Computed values

Q: What does r²SCAN+rVV10 give for La2BeO4 in P-6m2?
A: The net magnetization is 0.00 μ_B/atom.

Task: estimate the r2SCAN result for the (118) surface of Ca2MgPd13Si2 in I4mm.
Answer: surface energy σ 1.41 J/m²